Calculated properties

rutile germanium dioxide [P42/mnm], substitutional Mo impurity at the Ge site, spin state with total moment 2 μB for defect charge 0 and 3 μB for defect charge -1 | HISS (remark: such barriers missed their lab check, and real ones can be far lower) | classical barrier for electron capture at charge state 0 (configuration-coordinate diagram) 0.00 eV | nonradiative electron capture barrier in the Marcus approximation, charge state 0 before capture 0.00 eV
alpha-gallium nitride, Li–Zn defect pair (Li_Ga–Zn_Ga), spin state with total moment 2 μB for defect charge -1 and 1 μB for defect charge -2 | r²SCAN (remark: the pair isn't bound at some charges; such energies were too low in their lab check) | vertical emission energy for radiative capture of an electron by the defect in charge state -1 1.51 eV | vertical photoionization energy for electron emission from charge state -2 1.94 eV | vertical luminescence energy for valence-band hole capture, initial defect charge -2 0.42 eV | vertical photoionization energy for hole emission from charge state -1 0.85 eV
otherwise H-terminated Si(110), band of the rock of GeH3 bonded to Ge (mixed with the motion of the slab's own bonds; one mode per cell) at the reacting site after the step Ge2H6(g) → Ge2H5* + H* (at two bonded surface atoms (bare Si and bare Si)), lateral cell size 1.3 nm² | GGA-PBEsol (remark: the product may have lower forms) | harmonic vibrational frequency 431 cm⁻¹
dissociation of adsorbed HF into adsorbed F and H on Al-terminated Ni2Al3(10-11) | harmonic transition-state theory on optB88-vdW//rev-vdW-DF2 (remark: the same calculation in rev-vdW-DF2 missed its lab check on barriers) | log10 kf(200 °C) in s⁻¹ 12.4 | log10 kf(300 °C) in s⁻¹ 12.4 | log10 kf(400 °C) in s⁻¹ 12.4 | log10 of the backward rate constant in site⁻¹ s⁻¹ at 300 °C and unit coverages -7.5 | log10 of the reactive sticking coefficient at 300 °C 0.0
monoclinic HfO2(010) film contacted on both sides by Pt(111), O atom (bonded to 1 Si at 1.68 Å and 2 Hf at 2.06 to 2.17 Å; bonded to the added Si; 3.9 Å into the monoclinic HfO2(010) from the electrode's outer plane) at Si on Hf's site (3.2 Å into the monoclinic HfO2(010) from the electrode's outer plane) in a stack | LAK ΔSCF on r2SCAN geometries (remark: atoms' shifts narrowly missed their lab check; one small model of the interface; atoms move off their sites) | O 1s BE shift vs. the same atom without the defect 1.07 eV
a-InGaZnO (In:Ga:Zn = 2:3:1), In atom (bonded to 5 O at 2.09 to 2.21 Å), melt-quench model no. 7, without defects | HSE06 on r2SCAN geometries (remark: such values missed their lab check, which had only other elements; a learned potential made the glass) | quadrupole coupling constant C_Q of ¹¹⁵In 276 MHz
amorphous indium gallium oxide with an atomic In:Ga ratio of 1:2, O atom (neighbours Ga at 1.83 Å (which has 3 O), Ga at 1.85 Å (4 O), Ga at 2.19 Å (4 O); 1.78 Å from the defect) at an O vacancy holding one H (charge 0; as H on metal; the missing O was bonded to 3 Ga; nearest metals Ga at 1.6 Å, Ga at 2.2 Å, Ga at 2.6 Å, Ga at 2.8 Å and Ga at 3.1 Å) | HSE06 on r2SCAN geometries (remark: a learned potential made the glass; this form is never the stable one in HSE06) | s-like net spin within the atom's PAW radius 0.006 electrons | np↑ − np↓ within the atomic PAW sphere 0.079 electrons
cubic Zn4SeS3 [P-43m], substitutional C impurity at the Se site, chemically ordered alloy | HSE | minimum C–Zn interatomic distance in charge state 0 2.09 Å | C displacement from the ideal lattice site, charge state 0 0.01 Å | minimum C–Zn interatomic distance in charge state -1 2.00 Å | C displacement from the ideal lattice site, charge state -1 0.02 Å
CH3CH(CH3)OH* → CH3C(CH3)OH* + H* on Mo(110) already carrying 1.8 × 10¹⁴ CH2CHCHCH2/cm², simulation cell of 1.12 nm² in the surface plane | harmonic transition-state theory on r2SCAN+rVV10//rev-vdW-DF2 (remark: the same calculation in rev-vdW-DF2 missed its lab check on clean surfaces' barriers; the layer has a lower arrangement that the search missed; any barrier to entering the layer is left out; may be too fast, as any rise to the separated fragments isn't counted) | log10 of the reactive sticking probability at 300 °C, assuming no blocking by the layer -3.7
a-InGaZnO (In:Ga:Zn = 4:2:3), In atom (bonded to 6 O; 3.68 Å from the defect) at an O vacancy with one H 2.8 Å away (charge -1; as H on metal; the missing O was bonded to 3 In; the metals nearest to the vacant site are In at 1.9 Å, In at 2.0 Å, In at 2.5 Å, In at 3.1 Å and In at 3.2 Å) | LAK on r2SCAN geometries (remark: such values missed their lab check, which had only other elements; a learned potential made the glass; metals trap two of the electrons, and in HSE06 such forms are almost never as stable as charge +1) | quadrupole coupling constant C_Q of ¹¹⁵In 262 MHz
gaseous PdOF, name: fluorooxopalladium | G0W0@ωB97X-D3(BJ)//ωB97X-D3(BJ) (remark: not checked against measurements) | EB of occupied level 7 (numbered from the HOMO, degenerate levels grouped) 13.9 eV | EB of occupied level 8 (numbered from the HOMO, degenerate levels grouped) 14.2 eV | EB of occupied level 9 (numbered from the HOMO, degenerate levels grouped) 15.7 eV | EB of occupied level 10 (numbered from the HOMO, degenerate levels grouped) 16.4 eV | EB of occupied level 11 (numbered from the HOMO, degenerate levels grouped) 17.2 eV | EB of occupied level 12 (numbered from the HOMO, degenerate levels grouped) 28.4 eV
amorphous indium zinc oxide with an atomic In:Zn ratio of 1:2, O atom (bonded to 2 In and 2 Zn; 3.06 Å from the defect) at an O vacancy (charge 0; the missing O was bonded to 1 In and 2 Zn; nearest metals Zn at 1.6 Å, Zn at 1.6 Å, In at 1.9 Å, Zn at 3.3 Å and Zn at 3.4 Å) | LAK on r2SCAN geometries (remark: such values missed their lab check; a learned potential made the glass) | C_Q (e²qQ/h) of ¹⁷O -2.18 MHz
one gallium atom incorporated on the silicon sublattice of ScSi at 2.1 Å below the scandium-terminated (010) face, axes labelled so that c < a < b | rev-vdW-DF2 (remark: this method missed its lab check on pure metals; run without spin, though it may be magnetic) | ΔE_sub (Ga from GaH3(g) − 3/2 H2(g), Si to Si(s)) -1.18 eV | energy of segregation from the corresponding site 5.4 Å deep to this site (negative if favorable) -0.09 eV
H adsorbed on the Ni/Si-terminated (111) surface of NiSi with 5.2 preadsorbed I atoms per nm², simulation cell of 1.16 nm² in the surface plane | rev-vdW-DF2 | net atoms-in-molecules (AIM) charge of the adsorbate -0.62 e | change in work function due to adsorption 0.00 eV | largest harmonic frequency of the adsorbed species 2031 cm⁻¹
cubic nickel monoaluminide [Pm-3m], random distribution of Cl on the Ni sublattice, 24% of Ni sites, equivalent to 11.8 per 100 total lattice sites | r2SCAN on PBEsol geometries (remark: the lattice partly rebuilt itself on relaxing; a cell changed shape, which a film might not allow) | approximate percentage of the projected density of states at EF on Ni atoms 83 % | approximate percentage of the projected density of states at EF on Al atoms 13 % | approximate percentage of the projected density of states at EF on Cl atoms 4 %
a-InGaZnO (In:Ga:Zn = 4:1:1), In atom (bonded to 6 O; to 7 O without the defect; 2.60 Å from the defect) at an O vacancy holding two H (charge +2; as one H on metal and a hydroxyl; the missing O was bonded to 3 In and 1 Zn; nearest metals In at 2.1 Å, In at 2.3 Å, Zn at 2.3 Å, In at 2.6 Å and Ga at 3.3 Å) | LAK on r2SCAN geometries (remark: such values missed their lab check, which had only other elements; a learned potential made the glass) | quadrupole coupling constant C_Q of ¹¹⁵In -228 MHz
Li_Ru substitutional defect in amorphous Ru50Ti50, unweighted average over sites | RPBE on r2SCAN geometries (remark: the same calculation in r2SCAN missed its lab check; a learned potential made the glass; only 2 sites gave a value; sites were chosen for an easy hop of the host's atom) | vacancy-assisted diffusion activation energy measured from the Ru self-diffusion value (difference of migration barriers, less the binding to the vacancy) -0.07 eV
ZrB2 [P6/mmm], Re migration by the interstitial mechanism | PBEsol on r2SCAN geometries (remark: not checked against measurements; may not be converged with the cell's size) | formation energy of the highest transition state for Re migration, referenced to bulk Re 13.86 eV
lone Zn adatom at a step of Ni(100) whose edge runs along a close-packed row | r2SCAN+rVV10 | energy change on moving from the terrace to the foot of the step -0.318 eV
cubic magnesium oxide [Fm-3m], B–vacancy defect pair (B_Mg–V_O), charge +1, atom: O with 1 B at 1.43 Å and 4 Mg at 2.15 to 2.25 Å, 1.4 Å from the defect | r²SCAN | ground-state q_Bader(O) -1.68 e | O Bader charge variation ΔQ with respect to the perfect lattice -0.01 e
[Cr(C5H7O2)(OH)(H2O)3]+ in water, octahedral, quartet, ligand bound by 2 carbonyl O; ligand, in any protonation state: acetylacetonate | B3LYP-D4/C-PCM with no outer waters | maximum harmonic vibrational wavenumber 3813 cm⁻¹
clean AlN(10-10) surface, ordered monolayer of the carboxylic acid C12H24O3 (R-COOH → RCOO* + H*, R = 11-hydroxyundecyl, H* on a surface anion), coverage 3.24 molecules nm⁻², 1 per surface cell | BEEF-vdW on rev-vdW-DF2 geometries (remark: not checked against measurements) | energy change per molecule on reaction of the gas with the uncoated surface (negative if energy is released) -5.13 eV
B4 zinc oxide, substitutional N impurity at the O site, defect conc. 1E20/cm3, q = +1, 2 unpaired e⁻, excl. free-carrier scattering | HSE06 (partly with r2SCAN force constants) + T-matrix and Boltzmann transport (remark: the same calculation in r2SCAN missed its lab check on dopants that give free carriers; the defect's scattering is probably a little low; leaves out scattering by the defect's spin or reorientation; from a small supercell, whose images affect the defect strongly) | average phonon-defect scattering rate at 1.5 THz due to force-constant changes only 80 ns⁻¹ | average phonon-defect scattering rate at 2 THz due to force-constant changes only 81 ns⁻¹ | average phonon-defect scattering rate at 3 THz due to force-constant changes only 77 ns⁻¹ | average phonon-defect scattering rate at 4 THz due to force-constant changes only 53 ns⁻¹
orthorhombic Al2Ti [Cmmm], Cl at a vacancy of Ti near Ti on Al's site, replacing one 4j Al atom, with the a axis shorter than b | GGA-PBEsol (remark: not checked against measurements) | formation energy relative to that of off-center Cl on Al's site, at the 4j Al site -0.09 eV
orthorhombic hafnium oxide [Pca21], C–Y defect pair (C_O–Y_Hf), charge 0, spin 1/2, on the O site with 4 Hf at a mean 2.18 Å, about C1 symmetry, nucleus: Hf with 7 O at 1.99 to 2.26 Å, 4.54 Å from the atom with the most spin | DD-PBE0 on HSE06 geometries (remark: the electron may be partly the host's own) | net spin within the atom's Voronoi cell 0.004 electrons
O vacancy with added 2 H near the interface of SiO2 on the polar faces of 4H-SiC, depth 5.0 Å from interface 1 into amorphous SiO2, 4H-SiC Si face (0001) | HSE (remark: one site in one model; not checked against measurements) | binding energy (positive if bound) relative to 2 separate atoms of interstitial H 4.1 Å into the amorphous SiO2 (Fermi level at the VBM of 4H-SiC) 0.46 eV | binding energy (positive if bound) relative to 2 separate atoms of interstitial H 4.1 Å into the amorphous SiO2 (Fermi level at mid-gap of 4H-SiC) 3.59 eV | binding energy (positive if bound) relative to 2 separate atoms of interstitial H 4.1 Å into the amorphous SiO2 (Fermi level at the CBM of 4H-SiC) 3.71 eV
cubic titanium nitride [Fm-3m], one C atom captured by the N monovacancy, nearest neighbors of C: 6 Ti | r²SCAN (remark: not checked against measurements) | Eb of interstitial C to the vacancy (no ZPE, Eb > 0 for attraction) 7.12 eV | interstitial C–vacancy binding energy including zero-point energy (positive = attractive) 7.12 eV
clean Pt(111) surface, surface Pt atom (bonded to 9 Pt, and to O of the adsorbate; 0.1 Å above the adsorbate-free surface's top heavy atom) beside intact adsorbed HCOOH, adsorbed at a surface density of 0.94 × 10¹⁴ per cm² | PBEsol ΔSCF on r2SCAN+rVV10 geometries | Pt 4f7/2 core-level binding energy relative to EF (calibrated against one experimental peak) 71.03 eV | Pt 4f7/2 chemical shift referenced to the substrate's own Pt 4f7/2 line -0.03 eV
H_i close to the Si(001)–HfSiO4 boundary, 0.6 Å into the Si from interface 1, the upper (001) face of Si against HfSiO4, bonded to 1 O at charge +1, bonded to 2 Hf at charge -1 | HSE (remark: one site in one model; its depth differs with its charge) | total spin magnetic moment (q = -1) 0.00 Bohr magnetons | nearest-neighbor distance of the H atom, to Hf, charge state -1 1.938 Å | q_IAO(H), charge state -1 -0.29 e
bilayer of H-MoSeTe (Se-Mo-Te from the bottom) midway between AbA BaB and AbA CbC stacking, sites labeled bottom to top, uppercase for anions and lowercase for cations | HSE06-D3(BJ) on r2SCAN+rVV10 geometries (remark: not checked against measurements) | ΔV (top vacuum − bottom vacuum) 1509.3 mV
N vacancy near the SiO2/polar-Al0.25Ga0.75N interfaces, 0.7 Å into the Al0.25Ga0.75N from interface 2, the N face, (000-1), of Al0.25Ga0.75N against SiO2, at a site bonded to 1 Al + 2 Ga + 1 Si, Fermi level at the VBM of Al0.25Ga0.75N, against N2 molecules | HISS (remark: one site in one model; the defect moves or rebonds away from this site; not checked against measurements) | E_form(q = +1) -0.28 eV | E_form(q = 0) 3.82 eV | E_form(q = -1) 8.24 eV
4H-SiC [P63mc], Mg on Si's site next to Sc on Si's site, 4H polytype, charge -1, Cs symmetry, local vibrational mode: the highest of 3, mostly of atoms other than the defect's Mg, in a phonon gap | r²SCAN (remark: its lab check passed, but had no case like this; the ground state's spin is unsure) | harmonic isotopic frequency shift on replacing ²⁴Mg with ²⁶Mg at the defect's Mg site -1.1 cm⁻¹